Simulation summary

NbRuCu₄ intermetallic (F4̄3m, no. 216) was studied in r2SCAN meta-GGA, where its average volume per atom equals 13 Å^3/atom.

Within r2SCAN meta-GGA, Ba₂SbO₆ (Fm3̄m, no. 225) (remark: doubtful: a missing or small moment may come from starting with too little spin, or none) is found to have a DOS within ~0.2 eV of EF of 1.416 states/eV per atom.

Within DFT (PBEsol), Zr₄SiC₂S (P6̄m2, no. 187) (remark: without LO-TO splitting) is found to have a highest Γ-point phonon frequency of 573 cm⁻¹.

Within TPSS, Ir2RhAl3 (Cmmm) (remark: doubtful: the average over energy may be far from the value at the Fermi level itself, and can even change the other way) is found to have a DOS within ~0.2 eV of EF of 0.320 states/eV per atom.

CSi₇ (P4̄m2, no. 115) was studied in DFT (PBEsol), where its DOS within ~0.2 eV of EF equals 0.059 states/eV per atom.

NaAgGa₂S₂Te₂ (C2, no. 5) was studied in DFT (PBEsol), where its average volume per atom equals 26 Å^3/atom.

cadmium yttrium lead oxide (CdY₂PbO₆) (R3, no. 146) was studied in DFT (PBEsol), where its lowest Γ-point phonon frequency excluding acoustic modes (imaginary reported as negative) equals 99.51 cm⁻¹, its orientationally averaged electronic relative permittivity εr,∞ equals 5.246 and its directionally averaged long-wavelength refractive index equals 2.290.

L12 TaRh3 (Pm-3m) (+2.25% shear strain between [110] and [001]) was studied in PET-OMat-S (machine-learned potential), where its lowest Γ-point phonon frequency excluding acoustic modes (imaginary reported as negative) equals 116.4 cm⁻¹.

Sc2GaAlN4 (P4/mmm) was studied in DFT (PBEsol), where its CBM effective mass equals 0.29 m_0.

Within HSE06 hybrid DFT, Mg5Ni (P4/mmm) is found to have a formation enthalpy of 0.0 eV atom⁻¹.

tellurium trioxide (TeO₃) (R3̄c, no. 167) was studied in PET-OMAD-S (machine-learned potential), where its c44 equals 137.2 GPa, its VRH Poisson's ratio equals 0.146, its longitudinal sound speed in the polycrystalline material equals 5.768 km/s, its transverse sound velocity vt of the polycrystalline aggregate equals 3.712 km/s and its θD from the mean sound velocity equals 526.7 K.

Within PBEsol+DMFT, titanium zirconium nitride (Ti₄ZrN₄) (I4/m, no. 87) (in the Hf₄ZrN₄ lattice) is found to have a maximum dynamically screened moment of a d shell in the paramagnetic state of 0.120 μB, a max. d-shell μ_inst of 1.472 μB and a quasiparticle mass enhancement of 1.169.